First-principles data

Mo2Cr3Fe in R-3m by OFR2 → formation energy per atom 0.10 eV/atom
Ta₂Al in #194 by DFT-LDA → average volume per atom 16.4 Å³/atom
InAl3Se4 in P63mc, at 1.5 GPa by DFT-LDA → average volume per atom 23.8 Å³/atom
PbCdSnS₃ in #156 by MACE-MPA-0 (machine-learned potential) (remark: without LO-TO splitting) → highest Γ-point phonon frequency 239 cm⁻¹
Ba₂Sr₂As₂O in #139 by r²SCAN → hole effective mass (harmonic mean over directions) 0.320 m_e
ordered NaLi₂P₀.₅Sb₀.₅ in #25 by HSE → lowest zone-center optical phonon frequency (negative if imaginary) 79.91 cm⁻¹
ordered Zr₀.₅Ti₀.₅Ni₃ in #65 by DFT-LDA → density of electronic states g(E) within roughly 0.2 eV on either side of the Fermi level 0.712 states/eV per atom
ZrCr₂Mn in #216, in the TiCr₂Mn lattice by optB88-vdW → magnetic moment per atom 0.00 μB/atom
Pt₂CoAl in #123 by GGA-PBEsol → density of electronic states g(E) within roughly 0.2 eV on either side of the Fermi level 1.069 states/eV per atom, average vF 2.288 10⁵ m/s, spin polarization near EF -63.40 %, polycrystalline shear modulus in the Voigt-Reuss-Hill approximation 100.6 GPa, VRH-averaged elastic modulus E 262.6 GPa, elastic stiffness constant C11 313.6 GPa
GaSeI in C2/m by DFT-LDA → incompressibility 18 GPa
YPd₂AlGa₂ in #164, in the YPd₂ZnGa₂ lattice by GGA-PBEsol → ρλ along the c-axis 13.09 10⁻¹⁶ Ω m²
MgCuZn in #74 by r²SCAN → intrinsic resistivity at 300 K 5.2 μΩ cm
ordered Ga₀.₅Al₀.₅N in #166, [0001], [11̄00] shear strain component = +4.5% by MACE-MPA-0 (machine-learned potential) → total energy per atom referenced to zero strain 5.949 meV per atom, shear stress 4.697 GPa
ordered Sn₀.₅Ge₀.₂Si₀.₃ in #160 by DFT-LDA → average volume per atom 27.3 Å³/atom
CdHgSeS in Cc by r²SCAN → avg. distance from Se to its 4 NNs 2.662 Å, avg. distance from S to its 4 NNs 2.561 Å
MgAgCu in #129 by rVV10 (remark: doubtful: it includes the strain energy of another functional's geometry) → formation energy per atom -0.10 eV/atom